CdTe (F-43m) at a substitutional Br doping level of 9.0×10²⁰ cm⁻³ (Te-site dopant fraction x = 6.25%), periodic array of neutral dopants, at the undoped r2SCAN+rVV10 lattice, no spin-orbit coupling; r²SCAN (remark: the same calculation in HSE06 missed its lab check); computed change in the band gap (undoped host with as many electrons in jellium): -0.020 eV
α-Ga2O3 (R-3c) with Cl on 4.17% of the O sites (2.6×10²¹ cm⁻³), periodic array of neutral dopants, at the undoped r2SCAN lattice, no spin-orbit coupling; LAK on r²SCAN geometries (remark: the same calculation in HSE06 missed its lab check); computed change in the band gap (undoped host with as many electrons in jellium): -0.030 eV; optical effective mass (undoped host with as many electrons in jellium): 0.532 m_e; unscreened plasma energy (undoped host with as many electrons in jellium): 2.59 eV
InSb (F-43m) at a substitutional S doping level of 2.3×10²⁰ cm⁻³ (Sb-site dopant fraction x = 1.56%), periodic array of neutral dopants, at the undoped r2SCAN+rVV10 lattice, no spin-orbit coupling; r²SCAN (remark: the same calculation in HSE06 missed its lab check); computed change in the band gap (undoped host with as many electrons in jellium): -0.001 eV
InSb (F-43m) at a substitutional Si doping level of 9.0×10²⁰ cm⁻³ (In-site dopant fraction x = 6.25%), periodic array of neutral dopants, at the undoped r2SCAN+rVV10 lattice, no spin-orbit coupling; r²SCAN (remark: the same calculation in HSE06 missed its lab check); computed change in the band gap (undoped host with as many electrons in jellium): -0.004 eV